Simulation summary

| Formula | Case | Theory | Remark | Result |
|---|---|---|---|---|
| Rh (FCC) Sigma 11 (441)/(-2-25)[1-10] asymmetric tilt GB | - | RPBE | not checked against measurements; a lower structure may exist; the work of separation may be too high; may not be converged; may depend on the cell's size | separation energy 3.23 J/m^2 |
| a shorted capacitor of polar (Pca21) Hf0.5Zr0.5O2 (111) between Ru(0001) electrodes | 6 cation planes thick, ordered alloy, hcp Ru strained to fit the film, abrupt single-domain model, polarization counted from cubic fluorite, with Nb in place of all the outermost cations and 1/2 O added for each outermost cation at its top interface, polarized toward the top interface | RPBE on r²SCAN+rVV10 geometries | not checked against measurements; the film became distorted at an interface | out-of-plane electric field in the film (negative when opposite to the polarization) -0.8 MV/cm |
| AlN(0001) with H2O on one quarter of the topmost Al atoms and OH on all the others | band of the O-H stretch of hydrogen-bonded OH2 bonded to Al (the 4th highest in wavenumber of 6 such; one mode per cell), computational cell 1.0 nm² in area | DFT (PBEsol) | not checked against measurements; the slab has an unscreened polarization field; rough, from few k-points | absolute IR intensity A per cell (E ∥ surface, both directions summed) 4200 km/mol |
| hydroxylated monoclinic HfO2(-111), with 2.3 terminal OH and 2.3 bridging OH per nm² | N atom (in C9H24HfN3O3; bonded to 2 C and Hf) of the adsorbed product of the step O-Hf(NEtMe)3* + O3 → O-Hf(NEtMe)2(NMeCHMe-OOOH)* (earlier: Hf(NEtMe)4 binds at O-H and loses NEtMe as HNEtMe), coverage 0.76 per nm² | PBEsol ΔSCF on r²SCAN+rVV10 geometries | its lab check passed, but had no case like this; the product may have lower forms | N 1s XPS binding energy referred to the vacuum level of the surface before adsorption and calibrated to a single measured peak 402.85 eV |
| MoO(C2H5)F3* → MoO(C2H4)F3* + H* on Mo(110) | - | optB88-vdW//rev-vdW-DF2 | the same calculation in rev-vdW-DF2 missed its lab check | activation barrier relative to the adsorbed reactant 0.73 eV |
| single Co atom on bicrystalline freestanding monolayer h-BN, 21.8° tilt boundary, 5-7 ring structure with N-N bonds | adatom arriving from the upper side, at its relaxed position | r²SCAN+rVV10 | - | Co Bader charge 0.12 e; local magnetic moment on the Co atom from Hirshfeld partitioning 2.77 μB; total magnetization 3 μB; nearest-neighbor Co–B distance 2.27 Å; nearest-neighbor Co–N distance 2.28 Å |
| gas-phase reaction GaMe2(Me-amd) → GaMe(Me-amd) + Me | Me-amd: N,N'-dimethylacetamidinato | a collision-limit estimate on ωB97M-V//PBE0-D3(BJ) | not checked against measurements | upper limit of log10 k∞ (k∞ in s⁻¹) at 200 °C -17.5; upper limit of log10 k∞ (k∞ in s⁻¹) at 300 °C -11.2; upper limit of log10 k∞ (k∞ in s⁻¹) at 400 °C -6.7 |
| gas-phase dissociation nOctSH → CH3CH2CH2CH2CH2CH2CH2CHSH + H | parent molecule: 1-octanethiol | PBE0-D3(BJ)//ωB97X-D3(BJ) | not checked against measurements | 0 K bond dissociation energy 3.79 eV |
| gas-phase dissociation SnMe2 → SnMe + CH3 | - | ωB97M-V//ωB97X-D3(BJ) | not checked against measurements | 0 K bond dissociation energy 2.36 eV |
| formation of SiF(OH)3 and Hf(OH)4 from HF and Si(OH)3(OHf(OH)3) in an aqueous medium | 1 mol dm⁻³ in pure water, undissociated forms, no explicit solvent | DLPNO-CCSD(T)/CBS//B3LYP-D4 plus ωB97M-V/SMD solvation | checked against only a few measurements; the continuum hydrates HF too weakly | reaction Gibbs energy ΔrG at 25 °C -17.5 kJ mol⁻¹ |
| H/Si(110) (1 H on each first-layer Si) | reaction Si-H* + SiHCl3 → Si-SiCl3* + H2, supercell area 1.25 nm², p_gas = 10 Pa | transition-state theory on HSE06-D3(BJ)//r²SCAN+rVV10 | r2SCAN+rVV10 missed its lab check on sticking probabilities; with estimated vibrations | log k (base 10, k in s⁻¹) for the surface reaction from the adsorbed state at 250 °C -11.7 |
| ZrO2:Ni (9.38 cat%) in the monoclinic P21/c phase with compensating V_O on 4.69% of sites | stress-free, Zr29Ni3O61 SQS supercell, one configuration | HSE06 hybrid DFT | not checked against measurements | calculated band gap (counting any defect levels) 4.32 eV |
| B4 ZnO | Sn replacing Zn next to a vacant Zn site, charge +2, spin 1, about Cs symmetry, nucleus: Zn with 4 O at 1.94 to 2.00 Å, 2.0 Å from the atom with the most spin, mean of 2 alike | HSE06 hybrid DFT | - | CQ(⁶⁷Zn) 16.9 MHz; EFG asymmetry (Vxx − Vyy)/Vzz 0.23; integrated spin magnetization in the atom's Voronoi volume 0.006 electrons; Ns↑ − Ns↓ in the atom's PAW sphere -0.005 electrons; p-projected spin magnetization within the atom's PAW sphere -0.007 electrons; d-orbital spin population in the atom's PAW sphere 0.017 electrons |
| Hf0.5Zr0.5O2:Ga (6.25 cat%) in the monoclinic P21/c phase with compensating V_O on 1.56% of sites | Hf15Zr15Ga2O63 SQS supercell, one configuration, matched to the polar phase's (001) plane at +1% biaxial strain, own lowest-energy orientation | DFT-LDA | not checked against measurements | direction-averaged clamped-strain static permittivity 18.1; static relative permittivity perpendicular to the film, strain fixed, long and twofold axes in-plane 20.8; ⟨ε∞⟩ 5.06; smallest eigenvalue of the static εr tensor at zero strain change 15.2; intermediate principal static dielectric constant at constant strain 18.4; largest eigenvalue of the static dielectric tensor at fixed strain 20.8 |
| wurtzite-type AlN with indium substituted on 33.3% of the cation sites | (0001) thin film under -1% biaxial strain, one quasirandom Al32In16N48 supercell, monodomain state | r²SCAN+rVV10 | not checked against measurements | elastic tensor component C11 342 GPa; elastic tensor component C12 143 GPa; elastic tensor component C13 108 GPa; elastic tensor component C33 356 GPa; elastic tensor component C44 86 GPa |
| amorphous Al2O3 surface bearing 7.2 OH groups per nm² | HfCl4 adsorbed on a full inhibitor layer of bis(dimethylamino)dimethylsilane (bound by SiMe2(NMe2)2 + H* → SiC4H12N* + C2H7N; 1.8 per nm²), less one molecule per cell,, 1.11 nm² of surface per supercell | rev-vdW-DF2//r²SCAN+rVV10 | not checked against measurements; includes a rearrangement of the surface; one patch of a glass that a learned potential made; the slab has a lower form | molecular adsorption energy (negative if bound) -2.25 eV |